First-principles data

According to DFT-r2SCAN, CuPdRhSc (Pmmm, #47) has a D(E_F) of 0.46 per eV per atom. At the DFT-r2SCAN level, HfTi2NiPd3As4 (Pm) shows a D(E_F) of 0.13 per eV per atom. According to DFT-r2SCAN, Sc10PdAg3 (P63/mmc) has a D(E_F) of 0.51 per eV per atom. According to DFT-r2SCAN, Zr2AgSn (P4/mmm) has a D(E_F) of 0.85 per eV per atom. At the DFT-r2SCAN level, InPaPt6 (P4/mmm, #123) shows a D(E_F) of 0.052 per eV per atom. At the DFT-r2SCAN level, CeFeSi-type GdGeTi shows a D(E_F) of 0.34 per eV per atom. At the DFT-r2SCAN level, AuIn2 (Fm-3m, #225) shows a D(E_F) of 0.33 per eV per atom. At the DFT-r2SCAN level, In2NOZr6 (I4/mmm, #139) shows a D(E_F) of 0.84 per eV per atom. At the DFT-r2SCAN level, GeMgP (P-3m1, #164) shows a D(E_F) of 0.056 per eV per atom. According to DFT-r2SCAN, lutetium (R-3m, #166) has a D(E_F) of 0.69 per eV per atom. According to DFT-r2SCAN, Ba2O6OsZn (Fm-3m, #225) has a D(E_F) of 0.54 per eV per atom. According to DFT-r2SCAN, Au4InTi3 (P4/mmm, #123) has a D(E_F) of 0.64 per eV per atom. At the DFT-r2SCAN level, Fe5Sn (C2/m, #12) shows a D(E_F) of 0.47 per eV per atom. At the DFT-r2SCAN level, C3GaY3 (Pmma, #51) shows a D(E_F) of 0.30 per eV per atom. According to DFT-r2SCAN, Co3NiTi4 (R-3m, #166) has a D(E_F) of 0.61 per eV per atom. According to DFT-r2SCAN, dicopper tin trisulfide (Fdd2, #43) has a D(E_F) of 0.009 per eV per atom. At the DFT-r2SCAN level, CuPd3Y4 (Pmm2, #25) shows a D(E_F) of 0.64 per eV per atom. According to DFT-r2SCAN, BaPd2Ge (Pmmn) has a D(E_F) of 0.38 per eV per atom. At the DFT-r2SCAN level, Pd8Ga2Sb (C2/m) shows a D(E_F) of 0.38 per eV per atom. At the DFT-r2SCAN level, LaAgO3 (R-3c) shows a D(E_F) of 0.16 per eV per atom. At the DFT-r2SCAN level, Au4Pd3Zr (Immm, #71) shows a D(E_F) of 0.28 per eV per atom. At the DFT-r2SCAN level, Au2MgSc (Fm-3m, #225) shows a D(E_F) of 0.47 per eV per atom. According to DFT-r2SCAN, CaRu4Sn6 (I-42m, #121) has a D(E_F) of 0.55 per eV per atom. At the DFT-r2SCAN level, Ni3Pt7 (P-1, #2) shows a D(E_F) of 0.97 per eV per atom. According to DFT-r2SCAN, AlO6PdSr2 (R-3m, #166) has a D(E_F) of 0.21 per eV per atom. According to DFT-r2SCAN, PSb2Sc6 (P-62m, #189) has a D(E_F) of 0.71 per eV per atom. At the DFT-r2SCAN level, GeHfRh2 (Cmcm, #63) shows a D(E_F) of 0.50 per eV per atom. At the r2SCAN+U level, Ra2Cu2AmNbO8 (P4/mmm) shows a D(E_F) of 0.11 per eV per atom. According to DFT-r2SCAN, WNi2RhPt2 (Pmc21) has a D(E_F) of 0.83 per eV per atom. At the DFT-r2SCAN level, CaGa5Ru (P4/mmm, #123) shows a D(E_F) of 0.42 per eV per atom. According to DFT-r2SCAN, In6LaRh4 (I-42m, #121) has a D(E_F) of 0.52 per eV per atom. At the DFT-r2SCAN level, IrPd5 (P-6m2, #187) shows a D(E_F) of 1.26 per eV per atom.